First-principles data

With HISS, we obtain for the hydrogen interstitial (H_i) in the vicinity of the SiO$_2$–4H-SiC(1$\bar{1}$00) interface (2.0 Å into the 4H-SiC from interface 1, bonded to 1 C + 1 Si at charge +1, bonded to 1 C at charge -1) (remark: one site in one model; the same calculation in HSE06 missed its lab check) a trap energy E$_T$ − E$_V$ for the +1/-1 transition, with E$_V$ of 4H-SiC of 2.08 eV.